Calculated properties

formula & symmetry & case & experimental value & functional & remark & result \\
\hline
NbSn$_2$S$_4$Se$_2$ & P3m1, trigonal & As substitutional on Se (next to 3 Sn), 1 out of 8 & - & PBE+D3(BJ) & - & electronic density of states near the Fermi level (within about 0.4 eV) 0.297 states/eV per atom \\
InAlO3 & R3c & (11-20) surface, 5.1 Å film & - & revPBE+D3(BJ) & - & E$_{vac}$ − E$_{VBM}$ 6.18 eV \\
Zr$_2$S$_3$Se & P3m1, trigonal & P substitutional on S (site 2 of 3), 1 out of 12 & - & DFT (LDA) & doubtful & electronic density of states near the Fermi level (within about 0.4 eV) 0.360 states/eV per atom \\
In$_3$AlN$_4$ (indium aluminum nitride) & Pm, monoclinic & - & - & PET-OMAD-S (machine-learned potential) & - & B$_0$ 145 GPa \\
ReMoW$_2$S$_8$ (rhenium molybdenum tungsten sulfide) & - & neutral S antisite on the W site in a sheet, cell size N$_{atoms}$ = 36 & - & r2SCAN+SOC & - & electron work function 4.44 eV \\
alpha-BeCl2 & Ibam & Se substituting for Cl, 1 in 20 & - & DFT (LDA) & doubtful: it includes the strain energy of another functional's geometry & substitution energy 3.21 eV \\
TaNbW$_2$S$_7$O & Cm, monoclinic & - & - & DFT-r2SCAN & - & volumetric mass density 6.609 g/cm3; mean distance to the closest neighbouring atom 2.266 Å; cell parameter a 7.981 Å; unit-cell parameter b 8.379 Å; lattice parameter c 6.628 Å; angle β between the conventional lattice vectors a and c 91.03 ° \\
monoclinic ZrO2 & P21/c & neutral O vacancy (3-fold site), 24-atom cell & undoped ZrO2 (monoclinic, P21/c): band gap = 5.83 eV (direct) & HSE06@PBE & - & theoretical widest gap in the density of states around E$_F$ 3.900 eV; theoretical gap between the highest occupied and lowest unoccupied levels 1.450 eV \\
MnGe (manganese germanide) & P2$_1$3, cubic & (0 0 1) face, 9.4-Å-thick slab & - & rSCAN & doubtful: it includes the strain energy of another functional's geometry & γ$_{surf}$ 1.18 J/m^2 \\
Bi$_4$SeS$_3$Cl$_4$ & Pm, monoclinic & - & - & PBE+D3(BJ) & - & electron effective mass 0.46 m₀ \\
SnPtS$_2$Se$_2$ & Pm, monoclinic & 2D form, 2L & - & DFT-PBE & doubtful & E$_{vac}$ − E$_{VBM}$ 5.22 eV \\
VSi$_2$ (vanadium silicide) & - & slab model of the (0001) surface, slab thickness of about 11 Å & - & DFT-PBE & doubtful & electronic density of states near the Fermi level (within about 0.2 eV) 0.891 states/eV per atom \\